{"formula": "single oxygen vacancy flanked by 2 N that substitute for 2 O, near the interface of amorphous Al2O3 on amorphous InGaZn4O7", "case": "d_int = 0.1 Å (in a-Al2O3, from interface #1)", "xc": "HISS", "remark": "one site in one model; involves a charge at which two N have bonded as N2 or its anion; the defect moves or rebonds away from this site; includes a wider rearrangement of the stack; the same calculation in HSE06 missed its lab check", "thermodynamic transition level ε(+6/+5) relative to the valence band maximum of amorphous InGaZn4O7 [eV]": 1.68, "thermodynamic transition level ε(+5/+4) relative to the valence band maximum of amorphous InGaZn4O7 [eV]": 1.96, "thermodynamic transition level ε(+5/+3) relative to the valence band maximum of amorphous InGaZn4O7 [eV]": 1.91}
{"formula": "N on O's site near the interface of amorphous HfO2 on amorphous InGaZn4O7", "case": "4.0 Å into the amorphous InGaZn4O7 from interface 2, at a site bonded to 1 Ga + 2 Zn", "xc": "TASK", "remark": "one site in one model; a metastable level in HSE06; the glass itself may hold the carrier; the same calculation in HSE06 missed its lab check", "thermodynamic transition level ε(+1/0) relative to the valence band maximum of amorphous InGaZn4O7 [eV]": 0.67}